DFT results

compound, space group, theory, remark, elastic tensor component C44 [GPa], ν_VRH, longitudinal wave speed c_L in a polycrystal [km s⁻¹], polycrystalline shear wave velocity [km s⁻¹], elastic Debye temperature θ_D [K]
NbTaCo₃Ir, #160, r2SCAN, doubtful, 112.5, 0.304, 5.330, 2.830, 393.3
Hf4GaC2Te, P-6m2, PET-OMat-S (machine-learned potential), -, 98.25, 0.228, 4.727, 2.806, 359.3
TiCuAg, #191, EAM (force field), -, 4.76, 0.416, 4.310, 1.630, 217.8
NiAgCu₅, #160, SevenNet-l3i5 (machine-learned potential), -, 30.93, 0.377, 4.511, 2.007, 288.9